First-principles data

Compound & Space group & Case & Functional & Result \\
\hline
AuGaCl4 & C2/m, no. 12 & constrained to the AuAlCl4 lattice & PBE+D3(BJ) & calculated band gap E_g 1.07 eV \\
Ga2NP & P-3m1, no. 164 & - & rVV10 & formation energy per atom 0.11 eV atom⁻¹ \\